Simulation summary

- ordered ZnSe0.5Te0.5(11-20) surface (P3m1), 4.1 Å film: HSEsol computed bandgap energy 3.6 eV [experiment: bulk ZnSe0.5Te0.5 (alloy, F-43m): band gap 2.3 eV]
- Nb2CP MAX phase, neutral phosphorus-site vacancy, 32-atom cell, from the pure elements: PET-MAD-S 1.6 (machine-learned potential) formation energy E_f 2.4 eV